Calculated properties

crystal, case, theory, remark, core-level Cu 2p3/2 binding-energy shift (relative to the substrate's own line) [eV]
clean (111)-oriented Cu2O surface, "surface Cu atom (bonded to H and O, and to C of the adsorbate; 0.6 Å below the adsorbate-free surface's top heavy atom) beside reacted AlEt3 (split into C4H10Al (on Cu and O) and C2H5O (with O from the slab, with no bond to the surface)), coverage 0.81 per nm²", HSE06 ΔSCF on r2SCAN+rVV10 geometries, "its lab check passed, but had no case like this; another termination may be more stable; the surface is metastable, as it has a lower form; other products may be lower; less sure for a transition metal in a compound", 0.75